MnCo5Ga4 (#166), double counting: fixed, bands: r2scan, kelvin: 600
functional: r²SCAN+DMFT at 600 K with a fixed double counting, paramagnetic, with an assumed rate for phonons
remark: sensitive to the assumed scattering
thermopower at 600 K from DMFT: -14.2 μV/K

TiFeNi6 (#123)
functional: r²SCAN+DMFT at 600 K with a fixed double counting, paramagnetic, with an assumed rate for phonons
remark: sensitive to the assumed scattering
thermopower at 600 K from DMFT: 38.5 μV/K